{"compound": "ScCoAl5", "space_group": "P4/mmm", "method": "r²SCAN", "r2SCAN electron-phonon resistivity at 300 K in the lowest-resistivity direction [μΩ·cm]": 8.69, "maximum-to-minimum directional resistivity ratio from the r²SCAN functional": 2.39, "electrical resistivity due to phonon scattering at 77 K, calculated with Ziman's formula and the r2SCAN functional [μΩ·cm]": 0.89, "r2SCAN phonon-limited TCR at 300 K [% per K]": 0.41, "electron transport lifetime τtr at 300 K (Drude model, r2SCAN) [fs]": 23.4, "unscreened plasma frequency ωp from the r²SCAN functional [eV]": 4.41}
{"compound": "CaRh2B2", "space_group": "Fddd", "method": "r²SCAN", "r2SCAN electron-phonon resistivity at 300 K in the lowest-resistivity direction [μΩ·cm]": 31.96, "maximum-to-minimum directional resistivity ratio from the r²SCAN functional": 2.02, "electrical resistivity due to phonon scattering at 77 K, calculated with Ziman's formula and the r2SCAN functional [μΩ·cm]": 4.28, "phonon-limited (1/ρ)(dρ/dT) at T = 300 K [% per K]": 0.418, "electron transport lifetime τtr at 300 K (Drude model, r2SCAN) [fs]": 22.0, "unscreened plasma frequency ωp from the r²SCAN functional [eV]": 2.40}
{"compound": "Li3Y3PbBi2", "space_group": "P-6m2, No. 187", "method": "r²SCAN", "r2SCAN electron-phonon resistivity at 300 K in the lowest-resistivity direction [μΩ·cm]": 48.79}
{"compound": "CsCl-type LuRh", "method": "r²SCAN", "r2SCAN electron-phonon resistivity at 300 K in the lowest-resistivity direction [μΩ·cm]": 3.53, "maximum-to-minimum directional resistivity ratio from the r²SCAN functional": 1, "electrical resistivity due to phonon scattering at 77 K, calculated with Ziman's formula and the r2SCAN functional [μΩ·cm]": 0.71, "r2SCAN phonon-limited TCR at 300 K [% per K]": 0.35, "Drude transport lifetime τtr at T = 300 K [fs]": 55.8, "unscreened plasma frequency ωp from the r²SCAN functional [eV]": 4.99}
{"compound": "Li5MgSi2", "space_group": "P-4m2", "method": "r²SCAN", "r2SCAN electron-phonon resistivity at 300 K in the lowest-resistivity direction [μΩ·cm]": 16.30, "maximum-to-minimum directional resistivity ratio from the r²SCAN functional": 1, "electrical resistivity due to phonon scattering at 77 K, calculated with Ziman's formula and the r2SCAN functional [μΩ·cm]": 1.58, "phonon-limited (1/ρ)(dρ/dT) at T = 300 K [% per K]": 0.41, "electron transport lifetime τtr at 300 K (Drude model, r2SCAN) [fs]": 15.5, "unscreened plasma frequency ωp from the r²SCAN functional [eV]": 4.40}
{"compound": "Mg2IrSi", "space_group": "P63/mmc, No. 194", "method": "r²SCAN", "r2SCAN electron-phonon resistivity at 300 K in the lowest-resistivity direction [μΩ·cm]": 5.88, "maximum-to-minimum directional resistivity ratio from the r²SCAN functional": 37.74, "electrical resistivity due to phonon scattering at 77 K, calculated with Ziman's formula and the r2SCAN functional [μΩ·cm]": 1.11, "r2SCAN phonon-limited TCR at 300 K [% per K]": 0.40, "electron transport lifetime τtr at 300 K (Drude model, r2SCAN) [fs]": 20.8, "unscreened plasma frequency ωp from the r²SCAN functional [eV]": 5.19}
{"compound": "SrYPt2Sb2", "space_group": "P-3m1", "method": "r²SCAN", "r2SCAN electron-phonon resistivity at 300 K in the lowest-resistivity direction [μΩ·cm]": 22.97, "maximum-to-minimum directional resistivity ratio from the r²SCAN functional": 54.86, "electrical resistivity due to phonon scattering at 77 K, calculated with Ziman's formula and the r2SCAN functional [μΩ·cm]": 7.27, "r2SCAN phonon-limited TCR at 300 K [% per K]": 0.344, "electron transport lifetime τtr at 300 K (Drude model, r2SCAN) [fs]": 11.9, "unscreened plasma frequency ωp from the r²SCAN functional [eV]": 3.48}
{"compound": "YPdPt2", "space_group": "P4/mmm, No. 123", "method": "r²SCAN", "r2SCAN electron-phonon resistivity at 300 K in the lowest-resistivity direction [μΩ·cm]": 11.91, "maximum-to-minimum directional resistivity ratio from the r²SCAN functional": 1.26, "electrical resistivity due to phonon scattering at 77 K, calculated with Ziman's formula and the r2SCAN functional [μΩ·cm]": 2.49, "r2SCAN phonon-limited TCR at 300 K [% per K]": 0.35, "Drude transport lifetime τtr at T = 300 K [fs]": 15.6, "unscreened plasma frequency ωp from the r²SCAN functional [eV]": 4.95}
{"compound": "Zr2N", "space_group": "I41/amd, No. 141", "method": "r²SCAN", "r2SCAN electron-phonon resistivity at 300 K in the lowest-resistivity direction [μΩ·cm]": 44.61, "maximum-to-minimum directional resistivity ratio from the r²SCAN functional": 1.05, "electrical resistivity due to phonon scattering at 77 K, calculated with Ziman's formula and the r2SCAN functional [μΩ·cm]": 5.89, "r2SCAN phonon-limited TCR at 300 K [% per K]": 0.40, "electron transport lifetime τtr at 300 K (Drude model, r2SCAN) [fs]": 10.0, "unscreened plasma frequency ωp from the r²SCAN functional [eV]": 3.26}
{"compound": "Lu3NiZn3Ge2", "space_group": "P-62m", "method": "r²SCAN", "r2SCAN electron-phonon resistivity at 300 K in the lowest-resistivity direction [μΩ·cm]": 38.68, "maximum-to-minimum directional resistivity ratio from the r²SCAN functional": 1.41, "electrical resistivity due to phonon scattering at 77 K, calculated with Ziman's formula and the r2SCAN functional [μΩ·cm]": 8.63, "r2SCAN phonon-limited TCR at 300 K [% per K]": 0.35, "electron transport lifetime τtr at 300 K (Drude model, r2SCAN) [fs]": 11.1, "unscreened plasma frequency ωp from the r²SCAN functional [eV]": 3.03}
{"compound": "Ti2ReIr", "space_group": "Fm-3m, No. 225", "method": "r²SCAN", "r2SCAN electron-phonon resistivity at 300 K in the lowest-resistivity direction [μΩ·cm]": 7.10, "maximum-to-minimum directional resistivity ratio from the r²SCAN functional": 1, "electrical resistivity due to phonon scattering at 77 K, calculated with Ziman's formula and the r2SCAN functional [μΩ·cm]": 0.71, "r2SCAN phonon-limited TCR at 300 K [% per K]": 0.40, "electron transport lifetime τtr at 300 K (Drude model, r2SCAN) [fs]": 58.5, "unscreened plasma frequency ωp from the r²SCAN functional [eV]": 3.43}
{"compound": "BaIn2Ga2", "space_group": "I4/mmm", "method": "r²SCAN", "r2SCAN electron-phonon resistivity at 300 K in the lowest-resistivity direction [μΩ·cm]": 16.32, "maximum-to-minimum directional resistivity ratio from the r²SCAN functional": 2.43, "electrical resistivity due to phonon scattering at 77 K, calculated with Ziman's formula and the r2SCAN functional [μΩ·cm]": 4.12, "r2SCAN phonon-limited TCR at 300 K [% per K]": 0.346, "Drude transport lifetime τtr at T = 300 K [fs]": 14.9, "unscreened plasma frequency ωp from the r²SCAN functional [eV]": 4.03}
{"compound": "Y2PSe", "space_group": "R-3m, No. 166", "method": "r²SCAN", "r2SCAN electron-phonon resistivity at 300 K in the lowest-resistivity direction [μΩ·cm]": 16.24, "maximum-to-minimum directional resistivity ratio from the r²SCAN functional": 1.5, "electrical resistivity due to phonon scattering at 77 K, calculated with Ziman's formula and the r2SCAN functional [μΩ·cm]": 2.58, "r2SCAN phonon-limited TCR at 300 K [% per K]": 0.37, "electron transport lifetime τtr at 300 K (Drude model, r2SCAN) [fs]": 12.8, "unscreened plasma frequency ωp from the r²SCAN functional [eV]": 4.58}
{"compound": "TiSiTe", "space_group": "P4/nmm, No. 129", "method": "r²SCAN", "r2SCAN electron-phonon resistivity at 300 K in the lowest-resistivity direction [μΩ·cm]": 12.03, "maximum-to-minimum directional resistivity ratio from the r²SCAN functional": 15.69, "electrical resistivity due to phonon scattering at 77 K, calculated with Ziman's formula and the r2SCAN functional [μΩ·cm]": 1.76, "r2SCAN phonon-limited TCR at 300 K [% per K]": 0.41, "Drude transport lifetime τtr at T = 300 K [fs]": 25.9, "unscreened plasma frequency ωp from the r²SCAN functional [eV]": 3.29}
{"compound": "NbSiAs", "space_group": "P4/nmm", "method": "r²SCAN", "r2SCAN electron-phonon resistivity at 300 K in the lowest-resistivity direction [μΩ·cm]": 37.26, "maximum-to-minimum directional resistivity ratio from the r²SCAN functional": 1.38, "phonon-limited electrical resistivity at 77 K from the Ziman formula [μΩ·cm]": 5.26, "r2SCAN phonon-limited TCR at 300 K [% per K]": 0.381, "electron transport lifetime τtr at 300 K (Drude model, r2SCAN) [fs]": 26.0, "unscreened plasma frequency ωp from the r²SCAN functional [eV]": 2.14}
{"compound": "ThIr2B2C", "space_group": "I4/mmm, No. 139", "method": "r²SCAN", "r2SCAN electron-phonon resistivity at 300 K in the lowest-resistivity direction [μΩ·cm]": 16.26, "maximum-to-minimum directional resistivity ratio from the r²SCAN functional": 1.1, "electrical resistivity due to phonon scattering at 77 K, calculated with Ziman's formula and the r2SCAN functional [μΩ·cm]": 2.24, "r2SCAN phonon-limited TCR at 300 K [% per K]": 0.411, "electron transport lifetime τtr at 300 K (Drude model, r2SCAN) [fs]": 16.8, "unscreened plasma frequency ωp from the r²SCAN functional [eV]": 4.09}